Simulation summary

| Crystal | Case | Theory | Wiberg bond order from Mg to the ligand's carboxyl O | Wiberg bond order from Mg to hydroxide | Lowest Wiberg bond order from Mg to water | Highest Wiberg bond order from Mg to water |
|---|---|---|---|---|---|---|
| aqueous species Mg(C2O4)(OH)(H2O)3⁻ | octahedral, singlet, ligand bound by 2 carboxyl O; ligand, in any protonation state: oxalate | ωB97M-V/SMD//B3LYP-D4 with no outer waters | 0.10 | 0.13 | 0.06 | 0.09 |